First-principles data

hexagonal MoC2 (P6222, hexagonal) was studied in PBEsol, where its atomic volume equals 9 Å³ per atom.